{"compound": "intermetallic FeRh6Pt", "space_group": "P-6m2", "method": "r2SCAN meta-GGA", "dNN(Rh–Pt) [angstrom]": 2.69, "distance between nearest rhodium atoms [angstrom]": 2.69, "dNN(Fe–Rh) [angstrom]": 2.70}
{"compound": "Li2CoSnO4", "space_group": "P2/m", "method": "r2SCAN+U", "dNN(Sn–O) [angstrom]": 2.04, "dNN(Co–O) [angstrom]": 2.11, "dNN(Li–O) [angstrom]": 2.13}
{"compound": "Ca2Pd4Sn3As", "space_group": "P-4m2", "method": "r2SCAN meta-GGA", "dNN(Pd–Sn) [angstrom]": 2.61, "dNN(Pd–As) [angstrom]": 2.64, "dNN(Ca–Pd) [angstrom]": 3.44}
{"compound": "zinc chromium titanium oxide (ZnCr2TiO6)", "space_group": "R3", "method": "r2SCAN+U", "dNN(Ti–O) [angstrom]": 1.89, "dNN(Zn–O) [angstrom]": 1.96, "dNN(Cr–O) [angstrom]": 1.97}
{"compound": "strontium magnesium palladium antimonide (SrMgPd4Sb2)", "space_group": "R-3m", "method": "r2SCAN meta-GGA", "dNN(Mg–Pd) [angstrom]": 2.54, "dNN(Pd–Sb) [angstrom]": 2.65, "dNN(Sr–Pd) [angstrom]": 3.31}
{"compound": "Dy2AlGe2", "space_group": "P4/mbm", "method": "r2SCAN meta-GGA", "distance between nearest germanium atoms [angstrom]": 2.53, "dNN(Al–Ge) [angstrom]": 2.73, "dNN(Dy–Ge) [angstrom]": 2.88}
{"compound": "intermetallic FeNi4Cu2", "space_group": "C2/m", "method": "r2SCAN meta-GGA", "distance between nearest nickel atoms [angstrom]": 2.43, "distance between nearest copper atoms [angstrom]": 2.46, "dNN(Fe–Ni) [angstrom]": 2.47}
{"compound": "rubidium silver selenide (RbAgSe)", "space_group": "P6_3/mmc", "method": "r2SCAN+rVV10", "dNN(Ag–Se) [angstrom]": 2.62, "dNN(Rb–Ag) [angstrom]": 3.57}
{"compound": "Fe2O(CO3)2", "space_group": "P2_1/c", "method": "r2SCAN+U", "dNN(C–O) [angstrom]": 1.28, "dNN(Fe–O) [angstrom]": 1.77}
{"compound": "BaRu2AsP", "space_group": "I4mm", "method": "r2SCAN meta-GGA", "dNN(Ru–P) [angstrom]": 2.31, "dNN(Ru–As) [angstrom]": 2.42, "dNN(Ba–As) [angstrom]": 3.45}
{"compound": "strontium gallium nitride (Sr6GaN2)", "space_group": "C2/m", "method": "r2SCAN+rVV10", "dNN(Sr–N) [angstrom]": 2.53, "dNN(Sr–Ga) [angstrom]": 3.17}
{"compound": "intermetallic ZnGa7", "space_group": "Fm-3m", "method": "r2SCAN meta-GGA", "distance between nearest gallium atoms [angstrom]": 2.91, "dNN(Zn–Ga) [angstrom]": 2.91}
{"compound": "hafnium vanadium gallium nitride (Hf3VGa2N2)", "space_group": "P3m1", "method": "r2SCAN meta-GGA", "dNN(V–N) [angstrom]": 2.08, "dNN(Hf–N) [angstrom]": 2.22, "dNN(V–Ga) [angstrom]": 2.72, "dNN(Hf–Ga) [angstrom]": 2.86}
{"compound": "copper aluminum bromide (CuAl2Br8)", "space_group": "C2/m", "method": "r2SCAN+rVV10", "dNN(Al–Br) [angstrom]": 2.26, "dNN(Cu–Br) [angstrom]": 2.46}
{"compound": "strontium silver bismuth sulfide (SrAgBiS3)", "space_group": "P2_1/m", "method": "r2SCAN+rVV10", "dNN(Ag–S) [angstrom]": 2.59, "dNN(Bi–S) [angstrom]": 2.77, "dNN(Sr–S) [angstrom]": 3.05}
{"compound": "rubidium neptunium plutonium selenide (Rb2NpPuSe4)", "space_group": "P2/m", "method": "r2SCAN+rVV10", "dNN(Np–Se) [angstrom]": 2.95, "dNN(Pu–Se) [angstrom]": 2.95, "dNN(Rb–Se) [angstrom]": 3.43}
{"compound": "ThVO4Br", "space_group": "C2/m", "method": "r2SCAN meta-GGA", "dNN(V–O) [angstrom]": 1.68, "dNN(Th–O) [angstrom]": 2.31, "dNN(Th–Br) [angstrom]": 3.03}
{"compound": "intermetallic MoNi4Pt5", "space_group": "P4/mmm", "method": "r2SCAN meta-GGA", "dNN(Ni–Pt) [angstrom]": 2.61, "distance between nearest molybdenum atoms [angstrom]": 2.72}
{"compound": "cesium barium protactinium telluride (Cs3Ba2PaTe6)", "space_group": "C2/m", "method": "r2SCAN+rVV10", "dNN(Pa–Te) [angstrom]": 3.03, "dNN(Ba–Te) [angstrom]": 3.47, "dNN(Cs–Te) [angstrom]": 3.75}
{"compound": "intermetallic CaLaCuZn", "space_group": "F-43m", "method": "r2SCAN meta-GGA", "dNN(Ca–Cu) [angstrom]": 3.16, "dNN(Ca–Zn) [angstrom]": 3.16, "dNN(La–Cu) [angstrom]": 3.16}
{"compound": "scandium zinc carbide (Sc3ZnC)", "space_group": "Pm-3m", "method": "r2SCAN meta-GGA", "dNN(Sc–C) [angstrom]": 2.25, "dNN(Sc–Zn) [angstrom]": 3.18}
{"compound": "K4BiH", "space_group": "Cmcm", "method": "r2SCAN+rVV10", "dNN(K–H) [angstrom]": 2.60, "dNN(K–Bi) [angstrom]": 3.68}
{"compound": "magnesium rhodium iridium silicide (Mg4RhIrSi2)", "space_group": "P-6m2", "method": "r2SCAN meta-GGA", "dNN(Ir–Si) [angstrom]": 2.41, "dNN(Rh–Si) [angstrom]": 2.41, "dNN(Mg–Ir) [angstrom]": 2.81, "dNN(Mg–Si) [angstrom]": 2.81}
{"compound": "BaGa2UCl8", "space_group": "Pmmm", "method": "r2SCAN+rVV10", "dNN(U–Cl) [angstrom]": 2.70, "dNN(Ga–Cl) [angstrom]": 2.88, "dNN(Ba–Cl) [angstrom]": 3.08}